DFT results

Si_3≡Si• near SiO2 on Si0.75Ge0.25(001) strained to the Si lattice (0.8 Å into the Si0.75Ge0.25 from interface 2, total charge 0, reaction: Si-F → bare Si + F in a nearby bond) was studied in HISS + transition-state theory with a kT/h prefactor (remark: one path at one site in one model; the bonds that change differ from those named; the products have a lower arrangement; not checked against measurements), where its log10 of the reverse rate per second at 125 °C equals 10.6 and its log10 of the reverse rate per second at 400 °C equals 11.8.